- La5As4S (110) (I4/mmm), thickness t = 9.1 Å: hybrid DFT (HSE06) near-Fermi-level density of states (DOS, window half-width ≈ 0.2 eV) 0.237 states/eV per atom
- Ca2Pd3Ga (R-3m), neutral gallium on the palladium site, 24-atom simulation cell: AM05 near-Fermi-level density of states (DOS, window half-width ≈ 0.4 eV) 0.427 states/eV per atom
- Ba3LaO4 (P-1), substitutional chlorine on the oxygen site (next to 4 Ba and 2 La), sublattice concentration 1/16: WC near-Fermi-level density of states (DOS, window half-width ≈ 0.4 eV) 0.259 states/eV per atom
- K2CdSn (Cmcm), neutral tin self-interstitial, 32-atom simulation cell: hybrid DFT (HSE06) total magnetic moment per cell 0.000 Bohr magnetons, largest single-site spin moment (m_max) 0.000 Bohr magnetons
- BaMgAg (100) (P4/nmm), thickness t = 7.0 Å: DFT (PBEsol) computed bandgap energy 0.00 eV
- V3Pt5 (Amm2): DFT (PBEsol) near-Fermi-level density of states (DOS, window half-width ≈ 0.4 eV) 0.976 states/eV per atom
- Cs2Rb2HgBi2 (R-3m): hybrid DFT (HSE06) electron band mass 0.24 m0
- Ag4Zn5 (100) (I4/mmm), thickness t = 8.2 Å: DFT (PBEsol) near-Fermi-level density of states (DOS, window half-width ≈ 0.2 eV) 0.329 states/eV per atom
- Ti2V4W3 (10-10) (P-3m1), thickness t = 11.3 Å: MACE-MPA-0 (machine-learned potential) E_surf 2.72 J m⁻²
- CoNi5 (P4/mmm): EAM (force field) bulk modulus B 158 GPa
- GeSi2N4 (P2_1/m), substitutional antimony on the silicon site (site 1 of 2), sublattice concentration 1/8: DFT (r2SCAN) unit cell dimension a 7.788 Å, lattice constant b 3.031 Å, lattice constant c 7.737 Å, average of the 4 shortest interatomic distances from the doping site 2.034 Å, volume change per atom 3.911 %
- Ge2Si13As (P1), dopants far apart: hybrid DFT (HSE06) (remark: doubtful: it includes the strain energy of another functional's geometry) defect pairing energy (negative when pairing is favourable) 0.022 eV
- IrIn (100) (C2/m), thickness t = 17.4 Å: DFT (LDA) (remark: doubtful: the cells may differ in a second way, such as a distortion that only some of them made, so their differences needn't come from the stated change) near-Fermi-level density of states (DOS, window half-width ≈ 0.2 eV) 0.768 states/eV per atom
- Ag2AuGaF6 (010) (C2/m), thickness t = 12.8 Å: r²SCAN+D3(BJ)-ATM electron affinity (EA) 4.73 eV
- Cs2AgCl7 (I4/mmm): PBEsol+D3(BJ) (remark: doubtful) hole conductivity effective mass (directional harmonic mean) 1.640 m0
- KNaCdSnS4 (I-4), (100) surface, 10.5 Å film: DFT (PBEsol) ionization potential 6.07 eV
- Rh5In7 (I4mm): HSE12 near-Fermi-level density of states (DOS, window half-width ≈ 0.4 eV) 0.410 states/eV per atom
- Hf4ZnAlN2 (P-6m2): DFT (r2SCAN) formation energy from the elements -1.11 eV per atom
- FeB2, (10-10) film, about 10 Å thick, with Co for the outermost Fe: DFT (r2SCAN) electron work function 4.73 eV
- Pt4PdAu (P4/mmm): EAM (force field) c44 54.70 GPa, Poisson's ratio (Hill) 0.404, longitudinal wave velocity of the polycrystalline aggregate 3.909 km/s, polycrystalline transverse sound velocity 1.568 km/s, elastic-constant Debye temperature TD 212.8 K
- CsLiPbSe2, slab cut parallel to the (001) plane, about 10 Å thick, orientation given in the ordered crystal's axes, with rubidium in place of the outermost cesium: hybrid DFT (HSE06) computed minimum direct energy gap 2.283 eV
- MoAl5 (C2/c), substitutional silicon on the molybdenum site, sublattice concentration 1/6: DFT (r2SCAN) substitution energy 3.65 eV
- Cd6Zn6S9Te2Se (P31m): rev-vdW-DF2 computed bandgap energy 0.56 eV
- 2H-WS2: HSE06+D3(BJ) computed widest band gap in the vicinity of the Fermi level 1.560 eV, computed energy gap between occupied and unoccupied states 1.560 eV; vs measured: band gap 1.4 eV (2H, bulk, indirect)
- ScAsO4 (P2_1/c): DFT (r2SCAN) mean As–neighbor distance (6 nearest neighbors) 1.852 Å
- K2GeCl6 (I4/m), neutral vacant potassium site, 36-atom simulation cell: DFT (r2SCAN) (remark: doubtful: the moment doesn't fit the electron count, so bands are partly filled on this k-mesh) total magnetic moment per cell 0.764 Bohr magnetons, largest single-site spin moment (m_max) 0.033 Bohr magnetons
- B2 TiRu, substitutional strontium on the titanium site, sublattice concentration 1/16: BEEF-vdW near-Fermi-level density of states (DOS, window half-width ≈ 0.4 eV) 0.348 states/eV per atom
- BaRuPtO6 (P312), neutral vacant oxygen site, 27-atom simulation cell: DFT (r2SCAN) average outward displacement of the defect's nearest neighbors 0.011 Å, largest displacement magnitude among host-lattice atoms 0.422 Å
- Cd5ZnSe6 (P1), substitutional aluminum on the cadmium site (site 1 of 5), sublattice concentration 1/10: DFT (r2SCAN) unit cell dimension a 4.262 Å, lattice constant b 7.006 Å, lattice constant c 11.33 Å, average of the 4 shortest interatomic distances from the doping site 2.450 Å, volume change per atom -0.297 %
- CrIr5 (Amm2): PET-OMat-S (machine-learned potential) VRH shear modulus G 155.3 GPa, E_VRH 403.0 GPa, Poisson's ratio (Hill) 0.297, longitudinal wave velocity of the polycrystalline aggregate 5.194 km/s, polycrystalline transverse sound velocity 2.791 km/s, elastic-constant Debye temperature TD 384.4 K
- BeTl2SiTe4 (100) (I-42m), thickness t = 8.3 Å: DFT (LDA) computed minimum direct energy gap 0.496 eV
- Ta5WC6 (C2/m), neutral Ta vacancy (site 3 of 3), 36-atom cell, from the pure elements: hybrid DFT (HSE06) (remark: doubtful: it includes the strain energy of another functional's geometry) defect formation enthalpy ΔHf 3.57 eV